Calculated properties

r²SCAN predicts that Cu<sub>2</sub>In<sub>5</sub>Sr (No. 12) has an energy of formation of -0.26 eV/atom. GGA-PBEsol gives Ag<sub>2</sub>CdS<sub>2</sub>SeSnTe (No. 8) an energy of formation of -0.27 eV/atom. r²SCAN predicts that a neutral Li-on-Ge antisite in Li2CoGeS4 (Pc) (32-atom cell) has a mean outward shift of the defect site's first shell of neighbours of 0.156 Å and a largest shift of a host atom of 0.253 Å. r²SCAN gives the (110) facet of AgAuCu<sub>2</sub> (No. 47) (thickness t = 6.6 Å) a surface energy of 1.13 J/m2. WC predicts that Cu10Hg4AlGa (Cmmm) has a density of states within about 0.4 eV of the Fermi level of 0.238 states/eV per atom. GGA-PBEsol predicts that the (110) surface of FeCoNi4 (Pmm2) (8.0 Å film) has a calculated band gap of 0.00 eV. rVV10 gives a neutral vacant S site (site 1 of 7) in S<sub>7</sub>SeSn<sub>3</sub>Zr (No. 1) (periodic cell with 24 atoms) a mean outward shift of the defect site's first shell of neighbours of 0.072 Å and a largest shift of a host atom of 0.431 Å. GGA-PBEsol gives the (010) facet of Al<sub>2</sub>In<sub>4</sub>Sr<sub>3</sub> (No. 12) (thickness t = 7.3 Å) a surface energy of 0.81 J/m2. DFT-LDA predicts that a neutral Sb vacancy (next to 10 Ti) in Ti10CuSb5 (C2) (32-atom cell, from the pure elements) (remark: doubtful: it includes the strain energy of another functional's geometry) has a defect formation energy of 4.51 eV. r2SCAN+SOC gives the (101) facet of AuBaMg (No. 129) (thickness t = 15.9 Å) a work function of 3.32 eV. HSE gives ZrTi3Pd4In2Sb2 (C2) a calculated band gap of 0.70 eV. r²SCAN predicts that F<sub>2</sub>OSb<sub>2</sub>Sr<sub>2</sub>Zr<sub>2</sub> (No. 139) has a lattice constant a of 4.350 Å and a lattice constant c of 20.49 Å. GGA-PBEsol gives a Ni dopant on a Ca site in CaCu<sub>2</sub>O<sub>3</sub> (No. 59) (1 out of 8) a largest spin moment on one atom of 1.325 μB. GGA-PBEsol gives a Ru dopant on a Mo site in rhombohedral molybdenum diboride (1 out of 8) a substitution energy of 1.17 eV. PBEsol+DMFT gives a neutral vacant S site (4-fold site) in Bi<sub>2</sub>Cl<sub>2</sub>MgMnS<sub>4</sub> (No. 12) (periodic cell with 30 atoms) (remark: not the ground state) a largest lasting moment of a d shell in the paramagnet of 4.801 μB and a largest instantaneous moment of a d shell of 4.822 μB. GGA-PBEsol predicts that O<sub>6</sub>TaTi<sub>2</sub> (No. 136) has an elastic constant C13 of 154.5 GPa, an elastic constant C33 of 417.1 GPa, an elastic constant C44 of 105.2 GPa, a largest spin moment on one atom of 0.269 μB and a Poisson's ratio (Hill average) of 0.301. r2SCAN+rVV10 gives a neutral vacant Mo site (site 1 of 2) in Mo<sub>2</sub>S<sub>8</sub>SnV (No. 156) (36-atom supercell, elemental reference states) a defect formation energy of 6.03 eV. DFT-LDA gives the (10-11) surface of Co2PtNi2 (R-3m) (8.9 Å film) a work function of 4.98 eV. r²SCAN predicts that CoFe<sub>2</sub>Hf<sub>6</sub>N<sub>6</sub> (No. 69) has a mean distance from Fe to its 2 nearest neighbours of 1.952 Å. r²SCAN gives the (100) facet of AgSe<sub>2</sub>Y (No. 113) (thickness t = 6.6 Å) a calculated band gap of 2.50 eV. GGA-PBEsol predicts that CoLaO<sub>6</sub>Po (No. 149) has a lattice constant a of 5.209 Å, a lattice constant c of 5.171 Å, a density of 6.871 g/cm³, a mean distance to the nearest neighbour of 1.964 Å and a shortest distance between two atoms of 1.879 Å. r²SCAN predicts that a Cu dopant on a W site in scheelite-type strontium tungstate (1 out of 8) has a net spin moment of the cell of 5 μB and a largest spin moment on one atom of 1.094 μB. GGA-PBEsol predicts that brownmillerite-type dicalcium aluminate has a calculated band gap of 3.59 eV. GGA-PBEsol gives the (001) facet of GeIrMg (No. 129) (thickness t = 12.3 Å) a work function of 3.48 eV.